[r2SCAN] Al2O3 (R3m), -1.2% biaxial strain in the (10-10) plane: elastic strain energy = 3.413 meV per atom, ⟨σ_∥⟩ (tension positive) = -4.763 GPa
[PET-OMAD-S (machine-learned potential)] ScBiSe3 (#11): ΔH_f = -1.02 eV per atom
[r2SCAN+rVV10] Fe2CrCSn (#123), [001] axis strained uniaxially by +3%: density of states within about 0.2 eV of the Fermi energy = 0.683 states/eV per atom, degree of spin polarisation around E_F = -11.22 %, maximum local spin moment = 2.803 Bohr magnetons
[PBEsol] ScAlSn (#139): ΔH_f = -0.50 eV per atom
[r2SCAN] Ba3SrNb2O9 (#164), -2.4% (0001) biaxial strain: elastic strain energy = 11.74 meV per atom, ⟨σ_∥⟩ (tension positive) = -5.118 GPa
[MACE-MPA-0+D3(BJ) (machine-learned potential)] MgIn2SnAs4 (#121): polycrystalline shear modulus in the Voigt-Reuss-Hill approximation = 18.25 GPa, VRH Young's modulus = 49.59 GPa, c11 = 73.04 GPa, c12 = 52.95 GPa, c13 = 51.63 GPa, c33 = 68.94 GPa
[r2SCAN] Mo6B3C (#38): lowest zone-centre optic mode frequency (negative when imaginary) = 128.3 1/cm
[HISS] CaBiO3 (#146), under an applied pressure of 10 GPa: calculated E_gap = 3.91 eV
[PBEsol] Be3HgS4 (#65): average volume per atom = 14.4 Å³/atom
[r2SCAN] MgGeN2 (R3m), +1% uniaxial strain along [0001] (remark: without LO-TO splitting): highest-frequency Γ mode without LO–TO splitting = 831 1/cm
[PBEsol] ordered Bi2Se0.5Te2.5 (#12): calculated E_gap = 0.00 eV
[PBEsol] Ag2Au2SnPbO4 (#5), -1% (001) biaxial strain (remark: doubtful): relative permittivity ε_r (electronic contribution, averaged over directions) = 9.925, directionally averaged long-wavelength refractive index = 3.150
[PET-MAD-S 1.6 (machine-learned potential)] In5AlAs3P3 (#156): c44 = 25.92 GPa, ν_H = 0.298, Vickers hardness (empirical model) = 4.382 GPa, polycrystalline longitudinal sound velocity = 4.556 km s⁻¹, isotropic aggregate V_S = 2.442 km s⁻¹, Θ_D (elastic) = 273.6 K
[CHGNet 0.3.0 (machine-learned potential)] AlCuN (#129), under an applied pressure of 12 GPa (remark: without LO-TO splitting): highest-frequency Γ mode without LO–TO splitting = 634 1/cm
[DD-r2SCANH] BaSr2O3 (#71): calculated E_gap = 4.65 eV
[HSE06] L12 TiPd3 (#221): density of states within about 0.2 eV of the Fermi energy = 0.304 states/eV per atom, average Fermi velocity = 3.142 10⁵ m/s
[HSE06] LuSbO4 (I41/a): calculated smallest valence-to-conduction band gap at the same k-point = 4.201 eV
[r2SCAN] ordered Ba0.75Ca0.25Se (#65), in the unit cell of Ba3CaTe4: calculated E_gap = 2.56 eV
[r2SCAN+D3(BJ)] scheelite-type ScVO4 (I41/a), +1.5% biaxial strain in the (001) plane: elastic strain energy = 5.021 meV per atom, ⟨σ_∥⟩ (tension positive) = 5.047 GPa
[r2SCAN+D3(BJ)] ScGa2AlN4 (#25): total (electronic + ionic) dielectric constant = 10.3
[PET-OMAD-S (machine-learned potential)] γ-MoC, +1% (0001) biaxial strain: lowest zone-centre optic mode frequency (negative when imaginary) = 568.1 1/cm
[rev-vdW-DF2] CeSnO4 (P4/mmm): average volume per atom = 12.8 Å³/atom
[PBEsol] Al3PSb2 (#156), [0001] axis strained uniaxially by -1.6%: lowest zone-centre optic mode frequency (negative when imaginary) = 34.65 1/cm, directionally averaged lattice thermal conductivity κ_L at 300 K = 18.49 W/(m·K), κ_L perpendicular to c at 300 K = 21.15 W/(m·K), orientation-averaged phonon thermal conductivity at 300 K for isotopically pure material = 18.72 W/(m·K)
[r2SCAN] D019 TiAl3: density of states within about 0.4 eV of the Fermi energy = 0.529 states/eV per atom, maximum zone-centre vibrational frequency of the computational cell = 365.5 1/cm
[rev-vdW-DF2] PtS2 (P63mc), -0.8% biaxial strain in the (0001) plane: elastic strain energy = 1.698 meV per atom, ⟨σ_∥⟩ (tension positive) = -1.671 GPa
[PBEsol] MgTi2Mo (#123) (remark: without LO-TO splitting): highest-frequency Γ mode without LO–TO splitting = 291 1/cm
[OFR2] Cs2RbNa3As2 (#166): calculated E_gap = 0.34 eV
[PBE0] Li3AgSr4As4 (#121) (remark: doubtful: it includes the strain energy of another functional's geometry): alloy formation enthalpy from the P4/nmm parent compounds LiSrAs and AgSrAs = -5.613 meV per atom
[PBEsol] NbRu2Cu (#225): bulk modulus B_0 = 249 GPa
[r2SCAN+D3(BJ)] chalcopyrite ZnSnN2, -1% (001) biaxial strain: average volume per atom = 13.2 Å³/atom
[LDA+SOC] ZrTe (P-6m2): density of states within about 0.2 eV of the Fermi energy = 0.175 states/eV per atom, average Fermi velocity = 2.602 10⁵ m/s
[HSE06] In3AlAs2Sb2 (#35), [010] axis strained uniaxially by -1% (remark: without LO-TO splitting): highest-frequency Γ mode without LO–TO splitting = 314 1/cm